Calculated properties

Q: What does r2SCAN give for C on Al's site next to Si on Al's site in alpha-Al2O3 (R-3c) (charge +1, C3 symmetry, atom: the defect's Si, with 6 O as neighbours)?
A: The Einstein frequency along the stiffest axis (all other atoms fixed) is 532 cm⁻¹, the Einstein-oscillator wavenumber ν̃_E for one atom vibrating along its second-stiffest axis in an otherwise rigid lattice is 531 cm⁻¹ and the single-atom vibrational frequency in the softest direction with all other atoms frozen is 473 cm⁻¹.

Task: estimate the PBEsol at r²SCAN's lattice result for a vacancy–nitrogen defect pair (v_Zn–N_O) in ZnO (charge -2, Cs symmetry, local vibrational mode: the 3rd highest of 3, in a phonon gap) (remark: its lab check passed, but had no case like this).
Answer: harmonic wavenumber ν̃ 307 cm⁻¹

Task: estimate the r²SCAN+rVV10 result for non-polar orthorhombic (Pbcn) HfO2 with Y on 6.25% of the cation sites and H on 3.12% of the anion sites (stress-free, one quasi-random Hf30Y2O62H2 cell).
Answer: average effective coordination number of H 2.9 and mean bond length around H 2.124 angstrom

Task: estimate the PBEsol result for Ti in place of Hf at the (011) twin boundary in m-HfO₂ (charge state 0, single solute atom in a 1.13 nm² boundary cell) (remark: not checked against measurements; the cut leaves faces that lie above the crystal's plain ones).
Answer: Rice-Wang change in work of separation per solute atom, solute at its most stable site on either fracture surface (negative if embrittling) -0.45 eV

Q: What does PBE0-D3(BJ)//ωB97X-D3(BJ) give for the gas-phase reaction Ru(cyclo[CHCHCHCHN])(EtCp) + Si(CH3)(OSiH3)3 → Ru(cyclo[CHCHCHCHN])(CH3) + Si(OSiH3)3(cyclo[C(CH2CH3)CHCHCHCH]) (second reactant: a molecular model of a methyl; surface modeled: a low-k organosilicate) (remark: not checked against measurements)?
A: The ΔrH(298 K) is 363.3 kJ mol⁻¹.

Task: estimate the r²SCAN on HSE06 geometries result for an iridium atom occupying a titanium lattice site in tetragonal SrTiO₃ (charge 0, spin 1/2, about C1 symmetry, nucleus: Sr with 12 O at 2.65 to 2.87 Å, 3.38 Å from the atom with the most spin) (remark: some of the distortion may be the host's own; the sign means little, as η is near 1).
Answer: nuclear quadrupole coupling constant of ⁸⁷Sr -5.97 MHz

Q: What does LAK on r²SCAN geometries give for an O atom (bonded to 1 In, 1 Ga and 1 Zn; 2.86 Å from the defect) at interstitial H (charge -1; as H on metal; nearest metals Ga at 1.6 Å, Zn at 1.8 Å, In at 2.5 Å, Zn at 2.7 Å and Ga at 3.1 Å) in amorphous In-Ga-Zn oxide (In:Ga:Zn = 4:1:1) (remark: such values missed their lab check; a learned potential made the glass; usually not the lowest form at this charge; includes a lasting rearrangement of the glass)?
A: The oxygen-17 quadrupolar coupling C_Q is 3.71 MHz.

Task: estimate the r²SCAN+rVV10 result for atomic N adsorbed on fluorinated MgO(111), with 13.1 bridging F per nm² (1.09/nm² coverage) (remark: not checked against measurements).
Answer: electronic adsorption energy ΔE_ads, exothermic negative -0.07 eV and adsorption energy referenced to half a gas-phase N₂ molecule 4.73 eV

Task: estimate the rev-vdW-DF2 result for an ordered monolayer of the carboxylic acid C11H5F17O2 (R-COOH → RCOO* + ½ H2, R = 1H,1H,2H,2H-perfluorodecyl) on bare ZrN(100) surface (molecular coverage 3.18 nm⁻², 2 per periodic cell) (remark: this kind of calculation missed its lab check; such changes were mostly too negative).
Answer: ΔWF upon coating 1.14 eV

Task: estimate the PBEsol result for tantalum atoms randomly occupying titanium lattice sites in TiSi₂ (#70) (9% of Ti sites, equivalent to 2.9 per 100 total lattice sites).
Answer: r.m.s. atomic displacement √⟨u²⟩ relative to the lattice sites 0.02 angstrom and largest eigenvalue of the strain tensor relative to the volume-matched perfect crystal, in any cell, accurate to within 2 points 0.1 %

Q: What does HSE06 give for interstitial hydrogen in amorphous tin zinc oxide (Sn:Zn = 2:1) (site-averaged (6 sites), 1 Sn around each site) (remark: a learned potential made the glass; probably too shallow; leaves out levels buried in the valence band)?
A: The occupied Kohn–Sham level of H with respect to the conduction-band bottom at charge -1 is -1.79 eV.

Q: What does HSE06 on r²SCAN geometries give for an extra molybdenum atom in a low-density model of amorphous SiO₂ (Fermi level at the middle of the band gap) (remark: not checked against measurements; the glass is a bond-switching model; a higher charge may be more stable)?
A: The q of the most stable charge state is 1 e.

Q: What does RPBE//rev-vdW-DF2 give for the reaction Ir(MeCp)(chd)* → Ir(cyclo[C(CH2)CHCHCHCH])(chd)* + H* on Ir(211) precovered with 7.7 NH per nm² (1.82 nm² cell, chd: 1,3-cyclohexadiene) (remark: it binds differently on the clean surface)?
A: The ΔΔE_TS (covered − clean, each vs. gas phase) is 2.86 eV.

Task: estimate the harmonic transition-state theory on optB88-vdW//rev-vdW-DF2 result for the reaction Ru(chd)(CO)3* → Ru(chd)(CO)2* + CO* on Ru(10-15) precovered with 5.9 O per nm² (1.69 nm² cell, chd: 1,3-cyclohexadiene) (remark: the same calculation in rev-vdW-DF2 missed its lab check on clean surfaces' barriers; the layer rearranges into a higher form than its reference, and a lower one may exist; the search may have missed a lower arrangement of the layer; may be too fast, as any rise to the separated fragments isn't counted).
Answer: common logarithm of the reaction probability per surface collision from the gas phase at 300 °C, layer blocking not included 0.0

Task: estimate the LDA result for wurtzite ZnO containing 25 at.% beryllium relative to total cations (-2% biaxially strained (0001) film, disorder represented by a single Zn₃₆Be₁₂O₄₈ SQS, concerted polarization flip through the flat-layered hexagonal structure) (remark: not checked against measurements).
Answer: activation barrier for ferroelectric switching 312.2 meV per formula unit, ΔE(reversed − initial), same dopant site occupancy -3.3 meV per formula unit and Ps = ΔP/2 along the c axis 104.0 μC/cm2

Task: estimate the r²SCAN with a full core hole result for an O atom (neighbours Ga at 1.81 Å (which has 4 O), Ga at 1.91 Å (4 O), Ga at 2.01 Å (6 O); 3.63 Å from the defect) at an O vacancy (charge 0; the missing O was bonded to 3 Ga; nearest metals Ga at 1.4 Å, Ga at 1.8 Å, Ga at 2.2 Å, Ga at 3.4 Å and Ga at 3.4 Å) in amorphous In-Ga oxide (In:Ga = 1:5) (remark: such values missed their lab check; a learned potential made the glass).
Answer: O K-edge onset energy relative to that of the same atom in the defect-free cell -0.22 eV and O K-edge XANES centroid shift (same atom, with defect minus without) -0.09 eV